crystal; system; method; remark; result
pristine surface of amorphous InGaZnO4; "surface In atom (bonded to 6 O; 3.7 Å below the adsorbate-free surface's top heavy atom) beside reacted InEt3 (split into C4H10In (on O) and C2H5 (on In)), surface coverage 0.86 nm⁻²"; r2SCAN ΔSCF on r2SCAN+rVV10 geometries; "its lab check passed, but had no case like this; one small patch, and a learned potential made the glass; its calibration, in a metal, may not carry over; other products may be lower"; core-level In 3d5/2 binding energy (from the vacuum level of the adsorbate-free surface, calibrated to one measured line) 450.48 eV
bixbyite In2O3(111) fluorinated to 3.4 bridge-bonded F atoms nm⁻²; "surface In atom (bonded to 5 O and F; 1.3 Å below the surface's top heavy atom; one of 3 alike)"; PBEsol ΔSCF on r2SCAN+rVV10 geometries; "its lab check passed, but had no case like this; its calibration, in a metal, may not carry over"; core-level In 3d5/2 binding energy (from the vacuum level, calibrated to one measured line) 449.99 eV
clean InP(110); "surface In atom (bonded to 3 P, and to O of the adsorbate; 0.5 Å below the adsorbate-free surface's top heavy atom) beside intact adsorbed acetic acid, surface coverage 0.68 nm⁻²"; HSE06 ΔSCF on r2SCAN+rVV10 geometries; "its lab check passed, but had no case like this; its calibration, in a metal, may not carry over"; core-level In 3d5/2 binding energy (from the vacuum level of the adsorbate-free surface, calibrated to one measured line) 449.29 eV
α-cristobalite SiO2(101) with 4.9 single silanols per nm²; "In atom (in CH4InO; bonded to O and C, and to 2 O of the surface) of the adsorbed product of the step O-InMe2* + H2O → O-InMe(OH)* + CH4 (earlier: InMe3 binds at O-H and loses Me as CH4), coverage 0.61 per nm²"; PBEsol ΔSCF on r2SCAN+rVV10 geometries; "its lab check passed, but had no case like this; its calibration, in a metal, may not carry over; the product may have lower forms"; core-level In 3d5/2 binding energy (from the vacuum level of the adsorbate-free surface, calibrated to one measured line) 451.03 eV
clean Mo(110) surface; "In atom (in CH3In; bonded to C, and to 4 Mo of the surface) of reacted InMe3 (split into CH3In (on Mo) and 2 × CH3 (on Mo)), surface coverage 0.89 nm⁻²"; r2SCAN ΔSCF on r2SCAN+rVV10 geometries; "its lab check passed, but had no case like this; its calibration, in a metal, may not carry over; other products may be lower"; core-level In 3d5/2 binding energy (from the Fermi level, calibrated to one measured line) 443.43 eV